Calculated properties

1. orthorhombic LaRu2P in #63: r²SCAN (remark: the magnetic order is undecided) net spin moment 0.00 Bohr magnetons per atom
2. cubic Be4TeO7 in #216: r²SCAN net spin moment 0.00 Bohr magnetons per atom
3. orthorhombic TbBS3 in #33: r²SCAN (remark: 4f moments left out) net spin moment 0.00 Bohr magnetons per atom
4. CsK2BN2 in I4/mmm: r²SCAN net spin moment 0.00 Bohr magnetons per atom
5. rhombohedral La3Ni4 in #166: PBE net spin moment 0.00 Bohr magnetons per atom
6. rhombohedral Sr2AsI in #166: r2SCAN+rVV10 net spin moment 0.00 Bohr magnetons per atom
7. hexagonal BaAlSi in #187: r²SCAN net spin moment 0.00 Bohr magnetons per atom
8. Pd3TlH in Pm-3m: r²SCAN net spin moment 0.00 Bohr magnetons per atom